compound	theory	remark	result
non-crystalline indium-sulfur (15 at.% In and 85 at.% S)	r²SCAN+rVV10	a learned potential made the glass; this method failed its lab check; its conductivities tend to be low	Allen-Feldman thermal conductivity at 100 K 0.151 W m-1 K-1; Allen-Feldman thermal conductivity at 150 K 0.165 W m-1 K-1; Allen-Feldman thermal conductivity at 200 K 0.171 W m-1 K-1; Allen-Feldman thermal conductivity at 250 K 0.175 W m-1 K-1; Allen-Feldman thermal conductivity at 400 K 0.179 W m-1 K-1; Allen-Feldman thermal conductivity at 500 K 0.180 W m-1 K-1
non-crystalline Ti-Nb-Sc-Zr-O (cation ratio Ti:Nb:Sc:Zr = 45:40:10:5)	r²SCAN+rVV10	a learned potential made the glass; this method failed its lab check; its conductivities tend to be low	Allen-Feldman thermal conductivity at 600 K 1.16 W m-1 K-1
amorphous Sr39Ta31Zr30 oxide	r²SCAN+rVV10	a learned potential made the glass; this method failed its lab check; its conductivities tend to be low	Allen-Feldman thermal conductivity at 600 K 0.757 W m-1 K-1
non-crystalline silicon-antimony-tellurium (25 at.% Si, 7 at.% Sb and 68 at.% Te)	r²SCAN+rVV10	a learned potential made the glass; this method failed its lab check; its conductivities tend to be low	Allen-Feldman thermal conductivity at 600 K 0.116 W m-1 K-1
amorphous La50Nb24Zr21Hf5 oxide	r²SCAN+rVV10	a learned potential made the glass; this method failed its lab check; its conductivities tend to be low	Allen-Feldman thermal conductivity at 100 K 0.408 W m-1 K-1; Allen-Feldman thermal conductivity at 150 K 0.548 W m-1 K-1; Allen-Feldman thermal conductivity at 200 K 0.648 W m-1 K-1; Allen-Feldman thermal conductivity at 250 K 0.718 W m-1 K-1; Allen-Feldman thermal conductivity at 400 K 0.827 W m-1 K-1; Allen-Feldman thermal conductivity at 500 K 0.860 W m-1 K-1
amorphous Ge30S50Te20	r²SCAN+rVV10	a learned potential made the glass; this method failed its lab check; its conductivities tend to be low	Allen-Feldman thermal conductivity at 600 K 0.173 W m-1 K-1
non-crystalline Si-Ga-O (cation ratio Si:Ga = 61:39)	r²SCAN+rVV10	a learned potential made the glass; the cells have voids; this method failed its lab check; its conductivities tend to be low	Allen-Feldman thermal conductivity at 100 K 0.373 W m-1 K-1; Allen-Feldman thermal conductivity at 150 K 0.485 W m-1 K-1; Allen-Feldman thermal conductivity at 200 K 0.559 W m-1 K-1; Allen-Feldman thermal conductivity at 250 K 0.611 W m-1 K-1; Allen-Feldman thermal conductivity at 400 K 0.705 W m-1 K-1; Allen-Feldman thermal conductivity at 500 K 0.740 W m-1 K-1
non-crystalline Si-Ca-La-O (cation ratio Si:Ca:La = 54:35:11)	r²SCAN+rVV10	a learned potential made the glass; this method failed its lab check; its conductivities tend to be low	Allen-Feldman thermal conductivity at 600 K 0.898 W m-1 K-1
non-crystalline Si-K-Na-O (cation ratio Si:K:Na = 55:30:15)	r²SCAN+rVV10	a learned potential made the glass; this method failed its lab check; its conductivities tend to be low	Allen-Feldman thermal conductivity at 100 K 0.361 W m-1 K-1; Allen-Feldman thermal conductivity at 150 K 0.458 W m-1 K-1; Allen-Feldman thermal conductivity at 200 K 0.521 W m-1 K-1; Allen-Feldman thermal conductivity at 250 K 0.565 W m-1 K-1; Allen-Feldman thermal conductivity at 400 K 0.646 W m-1 K-1; Allen-Feldman thermal conductivity at 500 K 0.676 W m-1 K-1
non-crystalline boron-carbon-nitrogen (5 at.% B, 90 at.% C and 5 at.% N, 3.092 g/cc)	r²SCAN+rVV10	a learned potential made the glass; this method failed its lab check; its conductivities tend to be low	Allen-Feldman thermal conductivity at 100 K 0.461 W m-1 K-1; Allen-Feldman thermal conductivity at 150 K 0.910 W m-1 K-1; Allen-Feldman thermal conductivity at 200 K 1.38 W m-1 K-1; Allen-Feldman thermal conductivity at 250 K 1.83 W m-1 K-1; Allen-Feldman thermal conductivity at 400 K 2.81 W m-1 K-1; Allen-Feldman thermal conductivity at 500 K 3.21 W m-1 K-1
amorphous Ge18Se82	r²SCAN+rVV10	a learned potential made the glass; this method failed its lab check; its conductivities tend to be low	Allen-Feldman thermal conductivity at 600 K 0.134 W m-1 K-1
non-crystalline (Zr<sub>0.54</sub>Si<sub>0.35</sub>Hf<sub>0.11</sub>)O<sub>2</sub>	r²SCAN+rVV10	a learned potential made the glass; this method failed its lab check; its conductivities tend to be low	Allen-Feldman thermal conductivity at 100 K 0.412 W m-1 K-1; Allen-Feldman thermal conductivity at 150 K 0.574 W m-1 K-1; Allen-Feldman thermal conductivity at 200 K 0.689 W m-1 K-1; Allen-Feldman thermal conductivity at 250 K 0.772 W m-1 K-1; Allen-Feldman thermal conductivity at 400 K 0.909 W m-1 K-1; Allen-Feldman thermal conductivity at 500 K 0.955 W m-1 K-1